First-principles data

## gaseous FeCpCl, name: chloro(cyclopentadienyl)iron
binary-encounter-Bethe (BEB) theory on Hartree-Fock orbitals with an ωB97M-V threshold results
remark: not checked against measurements; Hartree-Fock's electronic state may differ from DFT's
10 eV total electron ionisation (EI) cross-section: 0.276 Å²
12 eV total electron ionisation (EI) cross-section: 1.00 Å²
15 eV total electron ionisation (EI) cross-section: 2.72 Å²
20 eV total electron ionisation (EI) cross-section: 6.09 Å²
30 eV total electron ionisation (EI) cross-section: 11.1 Å²
50 eV total electron ionisation (EI) cross-section: 15.3 Å²

## gaseous Ru(CO)4(N2), name: tetracarbonyl(dinitrogen)ruthenium
binary-encounter-Bethe (BEB) theory on Hartree-Fock orbitals with an ωB97M-V threshold results
remark: not checked against measurements; Hartree-Fock's electronic state may differ from DFT's
10 eV total electron ionisation (EI) cross-section: 0.546 Å²
12 eV total electron ionisation (EI) cross-section: 1.17 Å²
15 eV total electron ionisation (EI) cross-section: 2.27 Å²
20 eV total electron ionisation (EI) cross-section: 4.48 Å²
30 eV total electron ionisation (EI) cross-section: 9.90 Å²
50 eV total electron ionisation (EI) cross-section: 15.2 Å²

## gaseous RuCl2(OH), name: dichloro(hydroxo)ruthenium
binary-encounter-Bethe (BEB) theory on Hartree-Fock orbitals with an ωB97M-V threshold results
remark: not checked against measurements; Hartree-Fock's electronic state may differ from DFT's; a ground state's spin is unsure
10 eV total electron ionisation (EI) cross-section: 0.0149 Å²
12 eV total electron ionisation (EI) cross-section: 0.141 Å²
15 eV total electron ionisation (EI) cross-section: 1.25 Å²
20 eV total electron ionisation (EI) cross-section: 3.89 Å²
30 eV total electron ionisation (EI) cross-section: 7.68 Å²
50 eV total electron ionisation (EI) cross-section: 11.0 Å²

## gaseous CoCl(NH2), name: amidochlorocobalt
binary-encounter-Bethe (BEB) theory on Hartree-Fock orbitals with an ωB97M-V threshold results
remark: not checked against measurements; Hartree-Fock's electronic state may differ from DFT's
10 eV total electron ionisation (EI) cross-section: 0.0340 Å²
12 eV total electron ionisation (EI) cross-section: 0.277 Å²
15 eV total electron ionisation (EI) cross-section: 1.38 Å²
20 eV total electron ionisation (EI) cross-section: 3.26 Å²
30 eV total electron ionisation (EI) cross-section: 5.83 Å²
50 eV total electron ionisation (EI) cross-section: 8.05 Å²

## gaseous AuI, name: gold monoiodide
binary-encounter-Bethe (BEB) theory on Hartree-Fock orbitals with an ωB97M-V threshold results
remark: not checked against measurements; its ionization threshold is unsure; Hartree-Fock's electronic state may differ from DFT's
10 eV total electron ionisation (EI) cross-section: 0.530 Å²
12 eV total electron ionisation (EI) cross-section: 1.78 Å²
15 eV total electron ionisation (EI) cross-section: 3.59 Å²
20 eV total electron ionisation (EI) cross-section: 6.36 Å²
30 eV total electron ionisation (EI) cross-section: 9.49 Å²
50 eV total electron ionisation (EI) cross-section: 11.4 Å²

## gaseous SiMe(CF3), name: methyl(trifluoromethyl)silicon
binary-encounter-Bethe (BEB) theory on Hartree-Fock orbitals with an ωB97M-V threshold results
remark: not checked against measurements
10 eV total electron ionisation (EI) cross-section: 0.125 Å²
12 eV total electron ionisation (EI) cross-section: 0.535 Å²
15 eV total electron ionisation (EI) cross-section: 1.20 Å²
20 eV total electron ionisation (EI) cross-section: 2.74 Å²
30 eV total electron ionisation (EI) cross-section: 5.81 Å²
50 eV total electron ionisation (EI) cross-section: 8.79 Å²

## gaseous PH2(SiH3), name: (silyl)phosphine
binary-encounter-Bethe (BEB) theory on Hartree-Fock orbitals with an ωB97M-V threshold results
remark: not checked against measurements
10 eV total electron ionisation (EI) cross-section: 0.0235 Å²
12 eV total electron ionisation (EI) cross-section: 0.437 Å²
15 eV total electron ionisation (EI) cross-section: 1.64 Å²
20 eV total electron ionisation (EI) cross-section: 3.96 Å²
30 eV total electron ionisation (EI) cross-section: 6.92 Å²
50 eV total electron ionisation (EI) cross-section: 8.73 Å²

## gaseous VCl3(SH), name: trichloro(sulfanyl)vanadium
binary-encounter-Bethe (BEB) theory on Hartree-Fock orbitals with an ωB97M-V threshold results
remark: not checked against measurements; its ionization threshold is unsure; Hartree-Fock's electronic state may differ from DFT's
10 eV total electron ionisation (EI) cross-section: 0.0489 Å²
12 eV total electron ionisation (EI) cross-section: 0.275 Å²
15 eV total electron ionisation (EI) cross-section: 1.54 Å²
20 eV total electron ionisation (EI) cross-section: 5.35 Å²
30 eV total electron ionisation (EI) cross-section: 10.3 Å²
50 eV total electron ionisation (EI) cross-section: 14.4 Å²

## gaseous Si(NCO)2, name: bis(isocyanato)silicon
binary-encounter-Bethe (BEB) theory on Hartree-Fock orbitals with an ωB97M-V threshold results
remark: not checked against measurements
10 eV total electron ionisation (EI) cross-section: 0.0540 Å²
12 eV total electron ionisation (EI) cross-section: 0.389 Å²
15 eV total electron ionisation (EI) cross-section: 1.22 Å²
20 eV total electron ionisation (EI) cross-section: 2.98 Å²
30 eV total electron ionisation (EI) cross-section: 6.32 Å²
50 eV total electron ionisation (EI) cross-section: 9.46 Å²

## gaseous IrCl(PF3)2, name: chlorobis(trifluorophosphine)iridium
binary-encounter-Bethe (BEB) theory on Hartree-Fock orbitals with an ωB97M-V threshold results
remark: not checked against measurements; Hartree-Fock's electronic state may differ from DFT's
10 eV total electron ionisation (EI) cross-section: 0.0875 Å²
12 eV total electron ionisation (EI) cross-section: 0.444 Å²
15 eV total electron ionisation (EI) cross-section: 1.78 Å²
20 eV total electron ionisation (EI) cross-section: 4.29 Å²
30 eV total electron ionisation (EI) cross-section: 9.43 Å²
50 eV total electron ionisation (EI) cross-section: 14.9 Å²

## gaseous NO, name: nitric oxide
binary-encounter-Bethe (BEB) theory on Hartree-Fock orbitals with an ωB97M-V threshold results
remark: not checked against measurements
10 eV total electron ionisation (EI) cross-section: 0.00532 Å²
12 eV total electron ionisation (EI) cross-section: 0.0871 Å²
15 eV total electron ionisation (EI) cross-section: 0.205 Å²
20 eV total electron ionisation (EI) cross-section: 0.487 Å²
30 eV total electron ionisation (EI) cross-section: 1.30 Å²
50 eV total electron ionisation (EI) cross-section: 2.22 Å²

## gaseous SeH(NHMe), name: hydrido(methylamido)selenium
binary-encounter-Bethe (BEB) theory on Hartree-Fock orbitals with an ωB97M-V threshold results
remark: not checked against measurements
10 eV total electron ionisation (EI) cross-section: 0.214 Å²
12 eV total electron ionisation (EI) cross-section: 0.795 Å²
15 eV total electron ionisation (EI) cross-section: 1.94 Å²
20 eV total electron ionisation (EI) cross-section: 4.03 Å²
30 eV total electron ionisation (EI) cross-section: 6.96 Å²
50 eV total electron ionisation (EI) cross-section: 9.22 Å²

## gaseous In(OEt)3, name: triethoxoindium
binary-encounter-Bethe (BEB) theory on Hartree-Fock orbitals with an ωB97M-V threshold results
remark: not checked against measurements
10 eV total electron ionisation (EI) cross-section: 0.112 Å²
12 eV total electron ionisation (EI) cross-section: 0.798 Å²
15 eV total electron ionisation (EI) cross-section: 2.55 Å²
20 eV total electron ionisation (EI) cross-section: 7.31 Å²
30 eV total electron ionisation (EI) cross-section: 14.9 Å²
50 eV total electron ionisation (EI) cross-section: 22.2 Å²

## gaseous LaCl2(NEtMe), name: dichloro(ethylmethylamido)lanthanum
binary-encounter-Bethe (BEB) theory on Hartree-Fock orbitals with an ωB97M-V threshold results
remark: not checked against measurements; Hartree-Fock's electronic state may differ from DFT's
10 eV total electron ionisation (EI) cross-section: 0.330 Å²
12 eV total electron ionisation (EI) cross-section: 0.874 Å²
15 eV total electron ionisation (EI) cross-section: 3.53 Å²
20 eV total electron ionisation (EI) cross-section: 8.37 Å²
30 eV total electron ionisation (EI) cross-section: 14.9 Å²
50 eV total electron ionisation (EI) cross-section: 20.5 Å²

## gaseous MeSH, name: methanethiol
binary-encounter-Bethe (BEB) theory on Hartree-Fock orbitals with an ωB97M-V threshold results
remark: not checked against measurements
10 eV total electron ionisation (EI) cross-section: 0.114 Å²
12 eV total electron ionisation (EI) cross-section: 0.519 Å²
15 eV total electron ionisation (EI) cross-section: 1.31 Å²
20 eV total electron ionisation (EI) cross-section: 2.94 Å²
30 eV total electron ionisation (EI) cross-section: 5.18 Å²
50 eV total electron ionisation (EI) cross-section: 6.86 Å²

## gaseous BCl2(NMe2), name: dichloro(dimethylamino)borane
binary-encounter-Bethe (BEB) theory on Hartree-Fock orbitals with an ωB97M-V threshold results
remark: not checked against measurements
10 eV total electron ionisation (EI) cross-section: 0.0533 Å²
12 eV total electron ionisation (EI) cross-section: 0.334 Å²
15 eV total electron ionisation (EI) cross-section: 1.52 Å²
20 eV total electron ionisation (EI) cross-section: 4.79 Å²
30 eV total electron ionisation (EI) cross-section: 9.73 Å²
50 eV total electron ionisation (EI) cross-section: 14.0 Å²

## gaseous WH2, name: tungsten dihydride
binary-encounter-Bethe (BEB) theory on Hartree-Fock orbitals with an ωB97M-V threshold results
remark: not checked against measurements; Hartree-Fock's electronic state may differ from DFT's
10 eV total electron ionisation (EI) cross-section: 0.213 Å²
12 eV total electron ionisation (EI) cross-section: 0.858 Å²
15 eV total electron ionisation (EI) cross-section: 2.26 Å²
20 eV total electron ionisation (EI) cross-section: 4.09 Å²
30 eV total electron ionisation (EI) cross-section: 6.00 Å²
50 eV total electron ionisation (EI) cross-section: 7.02 Å²

## gaseous PbMe4, name: tetramethyllead
binary-encounter-Bethe (BEB) theory on Hartree-Fock orbitals with an ωB97M-V threshold results
remark: not checked against measurements; too low, as an outer core shell is left out
10 eV total electron ionisation (EI) cross-section: 0.536 Å²
12 eV total electron ionisation (EI) cross-section: 1.71 Å²
15 eV total electron ionisation (EI) cross-section: 3.27 Å²
20 eV total electron ionisation (EI) cross-section: 7.35 Å²
30 eV total electron ionisation (EI) cross-section: 12.7 Å²
50 eV total electron ionisation (EI) cross-section: 16.6 Å²

## gaseous CF2CFCF2, name: pentafluoroallyl radical
binary-encounter-Bethe (BEB) theory on Hartree-Fock orbitals with an ωB97M-V threshold results
remark: not checked against measurements
10 eV total electron ionisation (EI) cross-section: 0.141 Å²
12 eV total electron ionisation (EI) cross-section: 0.280 Å²
15 eV total electron ionisation (EI) cross-section: 0.580 Å²
20 eV total electron ionisation (EI) cross-section: 1.17 Å²
30 eV total electron ionisation (EI) cross-section: 3.56 Å²
50 eV total electron ionisation (EI) cross-section: 6.72 Å²

## gaseous WHF, name: fluorohydridotungsten
binary-encounter-Bethe (BEB) theory on Hartree-Fock orbitals with an ωB97M-V threshold results
remark: not checked against measurements; Hartree-Fock's electronic state may differ from DFT's
10 eV total electron ionisation (EI) cross-section: 0.166 Å²
12 eV total electron ionisation (EI) cross-section: 0.611 Å²
15 eV total electron ionisation (EI) cross-section: 1.57 Å²
20 eV total electron ionisation (EI) cross-section: 3.02 Å²
30 eV total electron ionisation (EI) cross-section: 4.96 Å²
50 eV total electron ionisation (EI) cross-section: 6.34 Å²

## gaseous Mo(NtBu)2Br2, name: dibromobis(tert-butylimido)molybdenum
binary-encounter-Bethe (BEB) theory on Hartree-Fock orbitals with an ωB97M-V threshold results
remark: not checked against measurements; Hartree-Fock's electronic state may differ from DFT's
10 eV total electron ionisation (EI) cross-section: 0.392 Å²
12 eV total electron ionisation (EI) cross-section: 1.49 Å²
15 eV total electron ionisation (EI) cross-section: 4.81 Å²
20 eV total electron ionisation (EI) cross-section: 12.8 Å²
30 eV total electron ionisation (EI) cross-section: 24.2 Å²
50 eV total electron ionisation (EI) cross-section: 33.7 Å²

## gaseous RhCl(CO)3, name: tricarbonylchlororhodium
binary-encounter-Bethe (BEB) theory on Hartree-Fock orbitals with an ωB97M-V threshold results
remark: not checked against measurements; Hartree-Fock's electronic state may differ from DFT's
10 eV total electron ionisation (EI) cross-section: 0.113 Å²
12 eV total electron ionisation (EI) cross-section: 0.636 Å²
15 eV total electron ionisation (EI) cross-section: 2.09 Å²
20 eV total electron ionisation (EI) cross-section: 4.58 Å²
30 eV total electron ionisation (EI) cross-section: 9.32 Å²
50 eV total electron ionisation (EI) cross-section: 13.8 Å²

## gaseous CoMe(CO)4, name: tetracarbonyl(methyl)cobalt
binary-encounter-Bethe (BEB) theory on Hartree-Fock orbitals with an ωB97M-V threshold results
remark: not checked against measurements; its ionization threshold is unsure; Hartree-Fock's electronic state may differ from DFT's
10 eV total electron ionisation (EI) cross-section: 0.292 Å²
12 eV total electron ionisation (EI) cross-section: 0.715 Å²
15 eV total electron ionisation (EI) cross-section: 1.45 Å²
20 eV total electron ionisation (EI) cross-section: 3.36 Å²
30 eV total electron ionisation (EI) cross-section: 8.03 Å²
50 eV total electron ionisation (EI) cross-section: 13.0 Å²

## gaseous CoF(CO)2, name: dicarbonylfluorocobalt
binary-encounter-Bethe (BEB) theory on Hartree-Fock orbitals with an ωB97M-V threshold results
remark: not checked against measurements; Hartree-Fock's electronic state may differ from DFT's
10 eV total electron ionisation (EI) cross-section: 0.0547 Å²
12 eV total electron ionisation (EI) cross-section: 0.172 Å²
15 eV total electron ionisation (EI) cross-section: 0.388 Å²
20 eV total electron ionisation (EI) cross-section: 1.34 Å²
30 eV total electron ionisation (EI) cross-section: 3.84 Å²
50 eV total electron ionisation (EI) cross-section: 6.61 Å²